Relaxed structures from a DFT study of CoCp(CO)2 adsorbed on Co/Si-terminated CoSi(100) precovered with 5.1 CH3 per nm²

They can include metastable forms and reference structures, such as a clean host or a free molecule. Learned potentials proposed many of the starting structures, and made any amorphous part.

A slab (C15Co65H29O2Si64), relaxed in rev-vdW-DF2 with the first 64 atoms held:
175
Lattice="12.4992 0 0 0 12.4992 0 0 0 27.5" pbc="T T F"
Co 0 2.219 6
Co 6.25 2.219 6
Co 3.125 5.344 6
Co 9.374 5.344 6
Co 0 8.469 6
Co 6.25 8.469 6
Co 3.125 11.594 6
Co 9.374 11.594 6
Si 0.983 0 6.055
Si 7.232 0 6.055
Si 4.107 3.125 6.055
Si 10.357 3.125 6.055
Si 0.983 6.25 6.055
Si 7.232 6.25 6.055
Si 4.107 9.374 6.055
Si 10.357 9.374 6.055
Si 4.687 0.58 6.874
Si 10.937 0.58 6.874
Co 2.468 1.562 6.929
Co 8.718 1.562 6.929
Si 1.562 3.704 6.874
Si 7.812 3.704 6.874
Co 5.593 4.687 6.929
Co 11.842 4.687 6.929
Si 4.687 6.829 6.874
Si 10.937 6.829 6.874
Co 2.468 7.812 6.929
Co 8.718 7.812 6.929
Si 1.562 9.954 6.874
Si 7.812 9.954 6.874
Co 5.593 10.937 6.929
Co 11.842 10.937 6.929
Co 4.687 2.468 8.21
Co 10.937 2.468 8.21
Co 1.562 5.593 8.21
Co 7.812 5.593 8.21
Co 4.687 8.718 8.21
Co 10.937 8.718 8.21
Co 1.562 11.842 8.21
Co 7.812 11.842 8.21
Si 0.58 1.562 8.264
Si 6.829 1.562 8.264
Si 3.704 4.687 8.264
Si 9.954 4.687 8.264
Si 0.58 7.812 8.264
Si 6.829 7.812 8.264
Si 3.704 10.937 8.264
Si 9.954 10.937 8.264
Co 5.344 0 9.138
Co 11.594 0 9.138
Si 3.125 0.983 9.084
Si 9.374 0.983 9.084
Co 2.219 3.125 9.138
Co 8.469 3.125 9.138
Si 0 4.107 9.084
Si 6.25 4.107 9.084
Co 5.344 6.25 9.138
Co 11.594 6.25 9.138
Si 3.125 7.232 9.084
Si 9.374 7.232 9.084
Co 2.219 9.374 9.138
Co 8.469 9.374 9.138
Si 0 10.357 9.084
Si 6.25 10.357 9.084
Co 0.022 2.218 10.411
Co 6.271 2.219 10.412
Co 3.147 5.346 10.407
Co 9.393 5.354 10.405
Co 0.015 8.491 10.41
Co 6.261 8.498 10.424
Co 3.138 11.598 10.428
Co 9.394 11.598 10.422
Si 4.11 3.118 10.48
Si 10.36 3.123 10.462
Si 0.984 6.25 10.472
Si 7.227 6.251 10.475
Si 4.104 9.377 10.514
Si 10.356 9.385 10.49
Si 0.98 12.477 10.516
Si 7.238 12.489 10.495
Si 4.708 0.557 11.321
Si 10.949 0.557 11.311
Co 8.744 1.516 11.344
Si 1.586 3.673 11.301
Si 7.831 3.684 11.298
Co 5.607 4.639 11.347
Co 11.853 4.648 11.327
Si 4.699 6.806 11.322
Si 10.958 6.806 11.306
Co 2.49 7.753 11.345
Co 8.725 7.773 11.337
Si 1.56 9.943 11.306
Si 7.834 9.939 11.334
Co 2.49 1.504 11.354
Co 5.597 10.943 11.403
Co 11.859 10.917 11.384
Co 4.716 2.444 12.547
Co 10.965 2.484 12.526
Co 1.574 5.584 12.527
Co 7.838 5.608 12.542
Co 10.952 8.709 12.543
Co 4.715 8.725 12.603
Co 1.604 11.841 12.638
Co 7.868 11.859 12.593
Si 0.574 1.563 12.765
Si 6.84 1.57 12.772
Si 3.681 4.702 12.779
Si 9.937 4.705 12.761
Si 0.568 7.817 12.783
Si 6.82 7.798 12.772
Si 3.732 10.946 12.855
Si 9.986 10.918 12.867
Co 2.249 9.322 13.315
Co 2.23 3.057 13.407
Co 8.496 3.075 13.39
Co 5.372 6.178 13.404
Co 11.611 6.176 13.408
Co 8.482 9.293 13.422
Co 11.651 12.45 13.484
Si 3.22 0.925 13.611
Si 9.519 0.951 13.588
Si 0.114 4.037 13.556
Si 6.382 4.045 13.569
Si 9.506 7.162 13.574
Si 6.371 10.282 13.596
Co 5.421 12.47 13.616
Si 3.246 7.17 13.653
Si 0.127 10.276 13.726
H 8.539 2.909 15.136
C 2.64 1.769 15.249
C 8.943 1.82 15.216
H 2.188 2.838 15.164
C 11.94 4.747 15.227
C 5.748 4.768 15.242
H 11.557 5.838 15.2
H 5.369 5.857 15.198
H 8.415 8.897 15.232
C 5.648 0.58 15.278
C 8.854 7.839 15.263
C 11.861 0.406 15.414
H 1.721 6.402 15.492
C 2.59 7.073 15.471
H 3.104 10.393 15.453
H 11.886 1.491 15.598
H 11.095 4.174 15.634
C 12.24 9.788 15.552
H 4.923 4.194 15.685
H 8.047 7.217 15.679
H 4.951 8.426 15.726
H 12.33 8.697 15.655
H 1.849 1.214 15.768
H 8.144 1.313 15.763
H 11.224 10.096 15.84
Co 5.87 11.117 15.803
H 0.304 12.465 15.77
H 3.51 1.926 15.899
H 9.825 1.934 15.859
H 6.602 4.815 15.935
H 2.268 8.053 15.86
H 0.269 4.781 15.951
H 9.699 7.918 15.963
C 7.574 11.294 16.024
H 11.036 12.461 15.991
O 5.737 1.473 16.058
H 3.366 6.674 16.143
H 0.458 10.275 16.233
C 3.922 10.374 16.176
C 4.886 9.331 16.324
O 8.684 11.333 16.355
C 4.193 11.394 17.145
C 5.788 9.739 17.343
H 3.641 12.323 17.257
H 6.658 9.183 17.687
C 5.35 11.021 17.857
H 5.848 11.601 18.629

A slab (C15Co65H29O2Si64), relaxed in rev-vdW-DF2 with the first 64 atoms held:
175
Lattice="12.4992 0 0 0 12.4992 0 0 0 27.5" pbc="T T F"
Co 0 2.219 6
Co 6.25 2.219 6
Co 3.125 5.344 6
Co 9.374 5.344 6
Co 0 8.469 6
Co 6.25 8.469 6
Co 3.125 11.594 6
Co 9.374 11.594 6
Si 0.983 0 6.055
Si 7.232 0 6.055
Si 4.107 3.125 6.055
Si 10.357 3.125 6.055
Si 0.983 6.25 6.055
Si 7.232 6.25 6.055
Si 4.107 9.374 6.055
Si 10.357 9.374 6.055
Si 4.687 0.58 6.874
Si 10.937 0.58 6.874
Co 2.468 1.562 6.929
Co 8.718 1.562 6.929
Si 1.562 3.704 6.874
Si 7.812 3.704 6.874
Co 5.593 4.687 6.929
Co 11.842 4.687 6.929
Si 4.687 6.829 6.874
Si 10.937 6.829 6.874
Co 2.468 7.812 6.929
Co 8.718 7.812 6.929
Si 1.562 9.954 6.874
Si 7.812 9.954 6.874
Co 5.593 10.937 6.929
Co 11.842 10.937 6.929
Co 4.687 2.468 8.21
Co 10.937 2.468 8.21
Co 1.562 5.593 8.21
Co 7.812 5.593 8.21
Co 4.687 8.718 8.21
Co 10.937 8.718 8.21
Co 1.562 11.842 8.21
Co 7.812 11.842 8.21
Si 0.58 1.562 8.264
Si 6.829 1.562 8.264
Si 3.704 4.687 8.264
Si 9.954 4.687 8.264
Si 0.58 7.812 8.264
Si 6.829 7.812 8.264
Si 3.704 10.937 8.264
Si 9.954 10.937 8.264
Co 5.344 0 9.138
Co 11.594 0 9.138
Si 3.125 0.983 9.084
Si 9.374 0.983 9.084
Co 2.219 3.125 9.138
Co 8.469 3.125 9.138
Si 0 4.107 9.084
Si 6.25 4.107 9.084
Co 5.344 6.25 9.138
Co 11.594 6.25 9.138
Si 3.125 7.232 9.084
Si 9.374 7.232 9.084
Co 2.219 9.374 9.138
Co 8.469 9.374 9.138
Si 0 10.357 9.084
Si 6.25 10.357 9.084
Co 0.021 2.218 10.411
Co 6.272 2.218 10.412
Co 3.147 5.346 10.405
Co 9.393 5.355 10.405
Co 0.015 8.491 10.41
Co 6.26 8.497 10.425
Co 3.138 11.598 10.427
Co 9.394 11.598 10.422
Si 4.111 3.118 10.48
Si 10.359 3.123 10.463
Si 0.984 6.251 10.471
Si 7.227 6.251 10.475
Si 4.104 9.375 10.517
Si 10.356 9.384 10.491
Si 0.979 12.478 10.515
Si 7.239 12.489 10.496
Si 4.709 0.556 11.321
Si 10.948 0.558 11.311
Co 8.744 1.516 11.345
Si 1.585 3.673 11.299
Si 7.832 3.684 11.299
Co 5.608 4.639 11.347
Co 11.852 4.649 11.326
Si 4.696 6.806 11.326
Si 10.959 6.807 11.306
Co 2.488 7.755 11.343
Co 8.726 7.773 11.338
Si 1.558 9.943 11.303
Si 7.834 9.938 11.334
Co 2.491 1.502 11.353
Co 5.596 10.941 11.404
Co 11.859 10.918 11.383
Co 4.717 2.442 12.546
Co 10.966 2.486 12.528
Co 1.573 5.585 12.523
Co 7.838 5.608 12.544
Co 10.954 8.71 12.543
Co 4.712 8.72 12.61
Co 1.605 11.838 12.637
Co 7.869 11.858 12.594
Si 0.574 1.564 12.764
Si 6.84 1.569 12.773
Si 3.681 4.702 12.77
Si 9.938 4.705 12.764
Si 0.573 7.818 12.787
Si 6.819 7.794 12.774
Si 3.735 10.95 12.857
Si 9.987 10.917 12.869
Co 2.254 9.328 13.314
Co 2.232 3.057 13.404
Co 8.496 3.076 13.391
Co 5.369 6.176 13.409
Co 11.613 6.178 13.408
Co 8.484 9.291 13.42
Co 11.652 12.451 13.482
Si 3.22 0.925 13.61
Si 9.519 0.951 13.588
Si 0.119 4.041 13.557
Si 6.383 4.046 13.569
Si 9.508 7.162 13.574
Si 6.372 10.276 13.594
Co 5.421 12.467 13.618
Si 3.229 7.164 13.673
Si 0.129 10.277 13.725
H 8.542 2.912 15.135
C 2.635 1.771 15.246
C 8.938 1.82 15.215
H 2.189 2.843 15.158
C 5.739 4.761 15.241
C 11.966 4.77 15.227
H 5.331 5.841 15.2
H 11.566 5.856 15.192
H 8.418 8.896 15.232
C 5.636 0.569 15.284
C 8.86 7.839 15.265
C 11.861 0.41 15.413
H 3.182 10.142 15.403
C 2.601 6.889 15.48
H 11.887 1.496 15.594
H 1.525 7.097 15.568
C 12.255 9.797 15.555
H 4.925 4.17 15.682
H 11.136 4.194 15.66
H 2.767 5.829 15.735
H 8.056 7.216 15.684
H 12.323 8.704 15.659
H 1.839 1.221 15.76
H 8.133 1.317 15.757
H 5.17 8.349 15.831
Co 5.877 11.101 15.799
H 0.303 12.467 15.768
H 3.502 1.925 15.901
H 9.817 1.93 15.863
H 0.311 4.83 15.929
H 6.591 4.823 15.934
H 11.25 10.126 15.858
H 9.707 7.921 15.962
C 7.578 11.298 16.013
H 11.034 12.468 15.99
O 5.716 1.453 16.074
C 3.976 10.226 16.15
H 3.138 7.513 16.209
H 0.494 10.267 16.226
O 8.69 11.347 16.339
C 5.012 9.275 16.38
C 4.134 11.313 17.068
H 3.506 12.199 17.113
C 5.843 9.806 17.406
H 6.74 9.338 17.806
C 5.288 11.069 17.841
H 5.712 11.726 18.596

A slab (C15Co65H29O2Si64), relaxed in rev-vdW-DF2 with the first 64 atoms held:
175
Lattice="12.4992 0 0 0 12.4992 0 0 0 27.5" pbc="T T F"
Co 0 2.219 6
Co 6.25 2.219 6
Co 3.125 5.344 6
Co 9.374 5.344 6
Co 0 8.469 6
Co 6.25 8.469 6
Co 3.125 11.594 6
Co 9.374 11.594 6
Si 0.983 0 6.055
Si 7.232 0 6.055
Si 4.107 3.125 6.055
Si 10.357 3.125 6.055
Si 0.983 6.25 6.055
Si 7.232 6.25 6.055
Si 4.107 9.374 6.055
Si 10.357 9.374 6.055
Si 4.687 0.58 6.874
Si 10.937 0.58 6.874
Co 2.468 1.562 6.929
Co 8.718 1.562 6.929
Si 1.562 3.704 6.874
Si 7.812 3.704 6.874
Co 5.593 4.687 6.929
Co 11.842 4.687 6.929
Si 4.687 6.829 6.874
Si 10.937 6.829 6.874
Co 2.468 7.812 6.929
Co 8.718 7.812 6.929
Si 1.562 9.954 6.874
Si 7.812 9.954 6.874
Co 5.593 10.937 6.929
Co 11.842 10.937 6.929
Co 4.687 2.468 8.21
Co 10.937 2.468 8.21
Co 1.562 5.593 8.21
Co 7.812 5.593 8.21
Co 4.687 8.718 8.21
Co 10.937 8.718 8.21
Co 1.562 11.842 8.21
Co 7.812 11.842 8.21
Si 0.58 1.562 8.264
Si 6.829 1.562 8.264
Si 3.704 4.687 8.264
Si 9.954 4.687 8.264
Si 0.58 7.812 8.264
Si 6.829 7.812 8.264
Si 3.704 10.937 8.264
Si 9.954 10.937 8.264
Co 5.344 0 9.138
Co 11.594 0 9.138
Si 3.125 0.983 9.084
Si 9.374 0.983 9.084
Co 2.219 3.125 9.138
Co 8.469 3.125 9.138
Si 0 4.107 9.084
Si 6.25 4.107 9.084
Co 5.344 6.25 9.138
Co 11.594 6.25 9.138
Si 3.125 7.232 9.084
Si 9.374 7.232 9.084
Co 2.219 9.374 9.138
Co 8.469 9.374 9.138
Si 0 10.357 9.084
Si 6.25 10.357 9.084
Co 0.022 2.219 10.409
Co 6.276 2.217 10.412
Co 9.398 5.348 10.41
Co 3.144 5.367 10.406
Co 0.02 8.489 10.415
Co 6.25 8.492 10.42
Co 3.149 11.598 10.42
Co 9.38 11.596 10.425
Si 0.992 -0.001 10.479
Si 4.114 3.127 10.461
Si 10.36 3.114 10.479
Si 0.982 6.259 10.48
Si 7.233 6.251 10.477
Si 4.102 9.378 10.512
Si 10.351 9.373 10.493
Si 7.228 12.47 10.518
Si 4.705 0.558 11.313
Si 10.952 0.554 11.315
Co 2.497 1.52 11.339
Si 1.582 3.682 11.294
Si 7.842 3.674 11.306
Co 5.617 4.646 11.322
Co 11.854 4.635 11.348
Si 4.69 6.81 11.325
Si 10.964 6.798 11.315
Co 8.742 7.764 11.34
Si 1.58 9.942 11.311
Si 7.816 9.93 11.339
Co 8.742 1.498 11.355
Co 2.455 7.798 11.38
Co 5.608 10.91 11.395
Co 11.825 10.946 11.357
Co 10.972 2.432 12.546
Co 4.723 2.491 12.524
Co 1.578 5.589 12.537
Co 7.848 5.6 12.539
Co 4.664 8.699 12.597
Co 10.983 8.719 12.572
Co 1.613 11.847 12.559
Co 7.84 11.831 12.641
Si 0.595 1.568 12.77
Si 6.826 1.556 12.768
Si 3.694 4.72 12.752
Si 9.937 4.672 12.777
Si 0.596 7.758 12.838
Si 6.8 7.832 12.768
Si 3.738 10.922 12.858
Si 9.95 10.924 12.852
Co 8.492 3.041 13.406
Co 2.25 3.078 13.387
Co 5.401 6.165 13.385
Co 11.605 6.164 13.421
Co 8.501 9.277 13.4
Co 2.202 9.325 13.506
Si 0.064 10.254 13.46
Co 5.394 12.451 13.492
Si 9.485 0.909 13.609
Si 3.273 0.965 13.574
Si 0.134 4.035 13.573
Si 6.385 4.034 13.552
Si 9.501 7.151 13.571
Co 11.697 12.443 13.603
Si 3.247 7.131 13.723
Si 6.364 10.279 13.766
H 2.291 2.922 15.129
H 2.539 9.151 15.05
C 2.7 1.833 15.21
H 8.469 2.803 15.177
C 11.972 4.733 15.246
C 5.785 4.774 15.232
H 11.543 5.807 15.209
H 5.42 5.866 15.189
H 8.469 8.932 15.213
C 11.97 0.479 15.296
C 8.923 1.738 15.255
C 8.88 7.862 15.25
C 5.616 0.413 15.423
C 1.555 9.791 15.419
H 5.643 1.499 15.599
C 2.833 6.683 15.552
C 5.885 9.798 15.57
H 11.161 4.127 15.673
H 4.959 4.22 15.7
H 3.058 5.62 15.724
H 8.068 7.271 15.698
H 5.95 8.704 15.672
Co 12.189 11.008 15.686
H 8.147 1.17 15.781
H 1.901 1.334 15.766
H 3.589 1.958 15.843
H 1.773 6.844 15.789
H 4.858 10.113 15.809
H 2.521 11.792 15.751
H 6.556 12.471 15.781
H 9.802 1.884 15.897
H 0.316 4.805 15.948
H 6.654 4.818 15.905
H 9.737 7.936 15.937
H 0.065 8.188 15.957
C 10.503 10.987 16.046
H 4.794 12.478 16.016
O 12.064 1.347 16.102
C 1.81 11.051 16.104
H 3.447 7.292 16.24
C 0.534 9.138 16.206
H 6.577 10.271 16.284
O 9.403 11.005 16.412
C 0.232 9.951 17.347
C 1.045 11.127 17.291
H 1.045 11.948 18.004
H 12.018 9.7 18.13

A slab (C15Co65H29O2Si64), relaxed in rev-vdW-DF2 with the first 64 atoms held:
175
Lattice="12.4992 0 0 0 12.4992 0 0 0 27.5" pbc="T T F"
Co 0 2.219 6
Co 6.25 2.219 6
Co 3.125 5.344 6
Co 9.374 5.344 6
Co 0 8.469 6
Co 6.25 8.469 6
Co 3.125 11.594 6
Co 9.374 11.594 6
Si 0.983 0 6.055
Si 7.232 0 6.055
Si 4.107 3.125 6.055
Si 10.357 3.125 6.055
Si 0.983 6.25 6.055
Si 7.232 6.25 6.055
Si 4.107 9.374 6.055
Si 10.357 9.374 6.055
Si 4.687 0.58 6.874
Si 10.937 0.58 6.874
Co 2.468 1.562 6.929
Co 8.718 1.562 6.929
Si 1.562 3.704 6.874
Si 7.812 3.704 6.874
Co 5.593 4.687 6.929
Co 11.842 4.687 6.929
Si 4.687 6.829 6.874
Si 10.937 6.829 6.874
Co 2.468 7.812 6.929
Co 8.718 7.812 6.929
Si 1.562 9.954 6.874
Si 7.812 9.954 6.874
Co 5.593 10.937 6.929
Co 11.842 10.937 6.929
Co 4.687 2.468 8.21
Co 10.937 2.468 8.21
Co 1.562 5.593 8.21
Co 7.812 5.593 8.21
Co 4.687 8.718 8.21
Co 10.937 8.718 8.21
Co 1.562 11.842 8.21
Co 7.812 11.842 8.21
Si 0.58 1.562 8.264
Si 6.829 1.562 8.264
Si 3.704 4.687 8.264
Si 9.954 4.687 8.264
Si 0.58 7.812 8.264
Si 6.829 7.812 8.264
Si 3.704 10.937 8.264
Si 9.954 10.937 8.264
Co 5.344 0 9.138
Co 11.594 0 9.138
Si 3.125 0.983 9.084
Si 9.374 0.983 9.084
Co 2.219 3.125 9.138
Co 8.469 3.125 9.138
Si 0 4.107 9.084
Si 6.25 4.107 9.084
Co 5.344 6.25 9.138
Co 11.594 6.25 9.138
Si 3.125 7.232 9.084
Si 9.374 7.232 9.084
Co 2.219 9.374 9.138
Co 8.469 9.374 9.138
Si 0 10.357 9.084
Si 6.25 10.357 9.084
Co 0.001 2.221 10.428
Co 6.271 2.232 10.414
Co 3.143 5.346 10.413
Co 9.394 5.346 10.416
Co 0.025 8.489 10.41
Co 6.273 8.475 10.408
Co 3.133 11.598 10.42
Co 9.401 11.616 10.413
Si 7.234 0.006 10.481
Si 4.106 3.118 10.486
Si 10.353 3.12 10.498
Si 0.985 6.239 10.485
Si 7.239 6.254 10.469
Si 4.107 9.371 10.48
Si 10.363 9.386 10.475
Si 0.975 12.485 10.51
Si 4.71 0.546 11.318
Si 10.934 0.571 11.329
Co 2.494 1.508 11.35
Si 1.587 3.678 11.313
Si 7.82 3.691 11.304
Co 5.572 4.697 11.35
Si 4.707 6.807 11.308
Si 10.959 6.799 11.31
Co 2.492 7.758 11.341
Co 8.738 7.774 11.331
Si 1.577 9.93 11.328
Si 7.838 9.928 11.3
Co 5.608 10.884 11.35
Co 8.712 1.545 11.393
Co 11.868 4.641 11.353
Co 11.858 10.918 11.382
Co 7.837 5.601 12.546
Co 4.729 8.682 12.54
Co 10.962 8.716 12.523
Co 7.839 11.825 12.533
Co 4.726 2.471 12.566
Co 10.922 2.476 12.6
Co 1.603 5.598 12.57
Co 1.585 11.838 12.612
Si 6.84 1.515 12.831
Si 0.572 1.572 12.77
Si 3.697 4.677 12.842
Si 9.946 4.697 12.786
Si 0.565 7.821 12.766
Si 6.847 7.82 12.77
Si 3.696 10.924 12.78
Si 9.969 10.956 12.798
Co 2.226 3.033 13.411
Co 11.608 6.182 13.42
Co 2.274 9.289 13.392
Co 8.504 9.32 13.408
Co 5.36 12.412 13.417
Co 8.455 3.091 13.499
Si 6.306 4.005 13.456
Co 11.676 12.462 13.463
Si 3.249 0.905 13.592
Si 0.123 4.043 13.59
Co 5.445 6.197 13.595
Si 3.24 7.155 13.579
Si 9.506 7.201 13.569
Si 6.384 10.278 13.578
Si 9.47 0.882 13.718
Si 0.149 10.268 13.698
H 8.792 2.938 15.046
H 2.256 2.771 15.205
H 11.605 5.891 15.213
C 2.599 7.904 15.234
C 8.958 8.065 15.224
H 2.231 8.996 15.176
H 8.59 9.17 15.157
C 5.706 10.968 15.246
H 5.282 12.042 15.212
C 11.963 0.537 15.347
C 2.786 1.746 15.264
C 12.017 4.81 15.261
C 5.708 6.745 15.281
C 7.798 3.562 15.415
C 8.882 0.417 15.496
H 7.787 0.46 15.549
C 12.137 9.898 15.517
H 0.488 0.256 15.623
H 11.807 1.606 15.562
H 11.212 4.231 15.737
Co 5.93 4.769 15.683
H 8.755 5.565 15.748
H 1.752 7.347 15.657
H 12.239 8.816 15.696
H 11.101 10.196 15.725
H 4.887 10.358 15.651
H 9.188 11.88 15.711
H 3.723 1.953 15.8
H 8.149 7.584 15.783
H 9.863 8.151 15.842
H 2.106 1.158 15.892
H 0.388 4.893 15.929
H 6.321 1.948 15.961
H 3.429 7.961 15.952
H 6.537 11.029 15.965
H 11.272 12.447 15.963
C 4.248 4.778 16.054
C 8.048 4.821 16.101
O 5.793 7.612 16.089
C 6.782 2.903 16.204
H 0.307 10.443 16.201
H 9.302 1.081 16.268
O 3.151 4.829 16.431
C 6.475 3.715 17.344
C 7.282 4.896 17.287
H 7.279 5.716 18
H 5.761 3.461 18.125

A slab (C15Co65H29O2Si64), relaxed in rev-vdW-DF2 with the first 64 atoms held:
175
Lattice="12.4992 0 0 0 12.4992 0 0 0 27.5" pbc="T T F"
Co 0 2.219 6
Co 6.25 2.219 6
Co 3.125 5.344 6
Co 9.374 5.344 6
Co 0 8.469 6
Co 6.25 8.469 6
Co 3.125 11.594 6
Co 9.374 11.594 6
Si 0.983 0 6.055
Si 7.232 0 6.055
Si 4.107 3.125 6.055
Si 10.357 3.125 6.055
Si 0.983 6.25 6.055
Si 7.232 6.25 6.055
Si 4.107 9.374 6.055
Si 10.357 9.374 6.055
Si 4.687 0.58 6.874
Si 10.937 0.58 6.874
Co 2.468 1.562 6.929
Co 8.718 1.562 6.929
Si 1.562 3.704 6.874
Si 7.812 3.704 6.874
Co 5.593 4.687 6.929
Co 11.842 4.687 6.929
Si 4.687 6.829 6.874
Si 10.937 6.829 6.874
Co 2.468 7.812 6.929
Co 8.718 7.812 6.929
Si 1.562 9.954 6.874
Si 7.812 9.954 6.874
Co 5.593 10.937 6.929
Co 11.842 10.937 6.929
Co 4.687 2.468 8.21
Co 10.937 2.468 8.21
Co 1.562 5.593 8.21
Co 7.812 5.593 8.21
Co 4.687 8.718 8.21
Co 10.937 8.718 8.21
Co 1.562 11.842 8.21
Co 7.812 11.842 8.21
Si 0.58 1.562 8.264
Si 6.829 1.562 8.264
Si 3.704 4.687 8.264
Si 9.954 4.687 8.264
Si 0.58 7.812 8.264
Si 6.829 7.812 8.264
Si 3.704 10.937 8.264
Si 9.954 10.937 8.264
Co 5.344 0 9.138
Co 11.594 0 9.138
Si 3.125 0.983 9.084
Si 9.374 0.983 9.084
Co 2.219 3.125 9.138
Co 8.469 3.125 9.138
Si 0 4.107 9.084
Si 6.25 4.107 9.084
Co 5.344 6.25 9.138
Co 11.594 6.25 9.138
Si 3.125 7.232 9.084
Si 9.374 7.232 9.084
Co 2.219 9.374 9.138
Co 8.469 9.374 9.138
Si 0 10.357 9.084
Si 6.25 10.357 9.084
Co 0.021 2.222 10.413
Co 6.268 2.226 10.415
Co 3.143 5.352 10.413
Co 9.393 5.351 10.413
Co 0.018 8.477 10.415
Co 6.261 8.481 10.416
Co 3.148 11.604 10.412
Co 9.39 11.597 10.422
Si 4.107 3.12 10.479
Si 10.359 3.119 10.482
Si 0.983 6.247 10.482
Si 7.233 6.246 10.482
Si 4.104 9.376 10.495
Si 10.359 9.372 10.485
Si 0.987 12.487 10.492
Si 7.236 12.496 10.484
Si 4.702 0.553 11.325
Si 10.957 0.553 11.32
Co 8.737 1.518 11.348
Si 1.58 3.677 11.314
Si 7.831 3.677 11.316
Co 5.606 4.645 11.347
Co 11.857 4.646 11.345
Si 4.704 6.807 11.318
Si 10.954 6.807 11.316
Co 8.729 7.779 11.349
Si 1.59 9.932 11.32
Si 7.826 9.936 11.323
Co 5.594 10.934 11.327
Co 2.488 1.511 11.357
Co 2.489 7.769 11.354
Co 11.87 10.897 11.351
Co 4.715 2.463 12.549
Co 10.966 2.48 12.558
Co 1.586 5.603 12.555
Co 7.835 5.601 12.558
Co 4.714 8.734 12.585
Co 10.957 8.737 12.565
Co 1.621 11.846 12.577
Co 7.847 11.869 12.584
Si 6.816 1.549 12.78
Si 0.563 1.555 12.784
Si 3.683 4.686 12.786
Si 9.934 4.682 12.783
Si 0.555 7.803 12.777
Si 6.82 7.783 12.78
Si 9.945 10.925 12.787
Si 3.73 10.925 12.905
Co 2.232 3.058 13.411
Co 8.479 3.053 13.424
Co 5.351 6.18 13.42
Co 11.603 6.18 13.416
Co 2.225 9.301 13.417
Co 11.609 12.429 13.425
Co 8.447 9.315 13.452
Si 6.345 10.3 13.464
Co 5.396 12.386 13.548
Si 3.267 0.926 13.596
Si 9.508 0.932 13.594
Si 0.124 4.05 13.577
Si 6.369 4.04 13.579
Si 3.245 7.168 13.593
Si 9.499 7.172 13.569
Si 0.131 10.302 13.589
C 2.574 1.65 15.245
H 2.145 2.721 15.189
H 8.474 2.78 15.206
C 11.983 4.78 15.25
H 5.298 5.84 15.202
H 11.565 5.858 15.209
C 8.872 7.887 15.246
H 8.409 8.943 15.248
H 2.183 8.971 15.211
H 11.572 12.112 15.217
C 8.904 1.705 15.255
C 5.728 4.767 15.253
C 2.572 7.882 15.255
C 11.997 11.037 15.259
C 5.5 0.193 15.518
H 1.748 1.053 15.657
H 8.117 1.123 15.75
H 5.54 1.273 15.731
H 4.915 4.177 15.701
H 11.169 4.195 15.7
H 1.728 7.308 15.664
H 8.088 7.268 15.705
H 11.185 10.456 15.717
H 9.781 1.804 15.912
H 6.582 4.85 15.942
H 0.338 4.858 15.94
H 9.736 7.98 15.921
H 0.355 11.122 15.943
H 6.424 12.223 15.888
H 3.392 1.738 15.973
H 3.394 7.942 15.982
H 5.344 9.863 16.148
H 4.644 12.256 16.055
H 5.741 7.309 16.942
C 5.427 9.509 17.174
O 8.942 11.45 17.242
C 5.631 8.177 17.588
C 8.231 10.632 17.658
Co 7.212 9.384 18.274
C 5.367 10.341 18.359
H 5.237 11.42 18.355
C 8.565 8.44 18.77
C 5.72 8.182 19.027
O 9.479 7.801 19.089
C 5.507 9.515 19.503
H 5.9 7.308 19.649
H 5.497 9.835 20.54
